1. Nb₄InC₂P in P6̄m2: TM density of electronic states g(E) within roughly 0.2 eV on either side of the Fermi level 0.423 states/eV per atom
2. YCuOTe in P4/nmm, at 5 GPa: HSE06 computed direct gap E_g,dir 2.805 eV
3. ordered HfTa₀.₅Nb₀.₅C₂ in P2/m: r²SCAN dimensionless electron–phonon coupling λ_el-ph 0.615, electron mean free path λ (300 K) 5.474 nm
4. BaFeSO₆ in P312: PBEsol+SOC magnetic moment per atom 0.2 μB per atom
5. TiPdAu in I4mm, -1.5% biaxial strain in the (110) plane: LDA volume 15 Å³/atom
6. Mn₂FeIn in F4̄3m: PBEsol (remark: not the ground state) magnetic moment per atom 1.8 μB per atom
7. Zr3Mo2 in R-3m, on the lattice of Ti3Mo2: r²SCAN nearest-neighbor distance averaged over all atoms 2.660 Å, average nearest-neighbor distance at the 14-coordinate Zr site 2.945 Å
8. LaNiIn3 in I-4m2: PBEsol volume 23 Å³/atom
9. ScMo₅ in C2/m, at 3 GPa: r2SCAN+D3(BJ) density of electronic states g(E) within roughly 0.2 eV on either side of the Fermi level 0.633 states/eV per atom
10. Cd4Hg2STe5 in P3m1, -1% biaxial strain in the (0001) plane: r²SCAN volume 33 Å³/atom
11. Sc₂HfN₃ in Immm: PBEsol E_f -2.1 eV/atom
12. AlScN2 in C2/m, -1.5% biaxial strain in the (100) plane: r²SCAN largest Al–ligand distance in the first coordination shell 2.158 Å, (100) out-of-plane strain 0.509 %
13. Ti₄SiO in P2/m: vdW-DF2 (remark: without LO-TO splitting) highest Γ-point phonon frequency 538 cm-1
14. SiSn in P-6m2: r²SCAN (remark: without LO-TO splitting) highest Γ-point phonon frequency 442 cm-1
15. HfMnRu2 in P4/mmm: PBEsol+DMFT largest screened d-shell local moment in the paramagnetic phase 3.492 μ_B, largest instantaneous d-shell moment m_inst 3.689 μ_B
16. Sc3ZnAl2 in P4/mmm: MACE-MPA-0 (machine-learned potential) volume 19 Å³/atom